## TaTiRu2 intermetallic (Pmma, orthorhombic), (100) facet, 6.6 Å thick film
PBEsol results
surface energy: 2.55 J/m2

## yttrium scandium indium nitride YSc2In2N5 (C2/m, monoclinic), (100) facet, 4.7 Å thick film
MACE-MPA-0 (machine-learned potential) results
surface energy: 1.76 J/m2